First-principles data

DFT (PBEsol) run on Al3Ni5 in Cmmm, orthorhombic, hop of a host Ni atom into an adjacent Ni vacancy, Ni(2a) → Ni(4h) jump, distance 2.6 Å, fractional displacement (0.28, 0, 0.5), cell with a < b (remark: not checked against measurements) finished: activation barrier for the jump = 1.92 eV, reverse migration barrier = 1.47 eV
DFT (PBEsol) run on Ni2Al3 in P-3m1, jump of one host Ni atom into a neighboring Ni vacancy, 4.15 Å jump with fractional vector 0.33, 0.67, 0.71 (remark: not checked against measurements; the jump passes through an intermediate minimum) finished: activation barrier for the jump = 2.43 eV
DFT (PBEsol) run on Cu in Fm-3m, cubic, vacancy-mediated jump of one Cr solute atom into an adjacent vacant Cu site, jump vector (0, 0.5, 0.5) in fractional coordinates, jump length 2.53 Å (remark: not checked against measurements) finished: activation barrier for the jump = 0.66 eV
RPBE run on Ir in Fm-3m, cubic, vacancy-mediated jump of one Zn solute atom into an adjacent vacant Ir site, jump vector (0, 0.5, 0.5) in fractional coordinates, jump length 2.72 Å (remark: not checked against measurements) finished: activation barrier for the jump = 0.49 eV
RPBE run on Ru2Si in Pnma, orthorhombic, hop of a host Si atom into an adjacent Si vacancy, jump vector (-0.5, 0, -0.3) in fractional coordinates, jump length 3.47 Å (remark: not checked against measurements) finished: activation barrier for the jump = 2.94 eV
DFT (PBEsol) run on Ru in P63/mmc, hexagonal, vacancy-mediated jump of one Hf solute atom into an adjacent vacant Ru site, jump vector (0.33, 0.67, 0.5) in fractional coordinates, jump length 2.64 Å (remark: not checked against measurements) finished: activation barrier for the jump = 0.61 eV
DFT (PBEsol) run on AlRe2 in I4/mmm, tetragonal, hop of a host Re atom into an adjacent Re vacancy, jump vector (-1, 0, 0) in fractional coordinates, jump length 2.98 Å (remark: not checked against measurements) finished: activation barrier for the jump = 5.24 eV
r2SCAN meta-GGA run on Al3Pd2 in P-3m1, trigonal, hop of a host Pd atom into an adjacent Pd vacancy, jump vector (0.33, 0.67, 0.69) in fractional coordinates, jump length 4.3 Å (remark: not checked against measurements; the jump passes through an intermediate minimum) finished: activation barrier for the jump = 2.15 eV
RPBE run on Nb in Im-3m, cubic, V solute–vacancy exchange jump into a neighboring Nb site, jump vector (0.5, 0.5, 0.5) in fractional coordinates, jump length 2.86 Å (remark: not checked against measurements; not relaxed in its magnetic state) finished: activation barrier for the jump = 0.70 eV
r2SCAN meta-GGA run on AlZr in Cmcm, orthorhombic, hop of a host Zr atom into an adjacent Zr vacancy, jump vector (0, 0, 1) in fractional coordinates, jump length 4.27 Å (remark: not checked against measurements; may depend on the cell's size) finished: activation barrier for the jump = 4.27 eV
r2SCAN meta-GGA run on NiSi in Pnma, orthorhombic, hop of a host Si atom into an adjacent Si vacancy, jump vector (-0.5, 0, 0.33) in fractional coordinates, jump length 3.16 Å (remark: not checked against measurements) finished: activation barrier for the jump = 1.53 eV
RPBE run on Si3Ti5 in P63/mcm, hexagonal, hop of a host Ti atom into an adjacent Ti vacancy, Ti(6g) → equivalent site, jump length 3.22 Å, fractional displacement (-0.25, 0.25, 0) (remark: not checked against measurements; not relaxed in its magnetic state) finished: activation barrier for the jump = 2.00 eV
RPBE run on IrSi in Pnma, jump of one host Si atom into a neighboring Si vacancy, 2.71 Å jump with fractional vector -0.36, -0.5, -0.13 (remark: not checked against measurements; the crystal distorts easily, so it may depend on the cell; may depend on the cell's size) finished: activation barrier for the jump = 1.10 eV
RPBE run on Mo in Im-3m, jump of one solute Ag atom into a neighboring Mo vacancy, 2.73 Å jump with fractional vector 0.5, 0.5, 0.5 (remark: not checked against measurements) finished: activation barrier for the jump = 0.53 eV
RPBE run on AuAl in P21/m, jump of one host Au atom into a neighboring Au vacancy, 3.1 Å jump with fractional vector -0.12, 0, -0.48, from the 2e Au site whose nearest neighbor is Al at 2.61 Å to the 2e Au site whose nearest neighbor is Al at 2.59 Å, cell with β = 92° (remark: not checked against measurements) finished: activation barrier for the jump = 1.05 eV, reverse migration barrier = 0.96 eV
r2SCAN meta-GGA run on W in Im-3m, cubic, vacancy-mediated jump of one Zn solute atom into an adjacent vacant W site, jump vector (0.5, 0.5, 0.5) in fractional coordinates, jump length 2.74 Å (remark: not checked against measurements) finished: activation barrier for the jump = 0.42 eV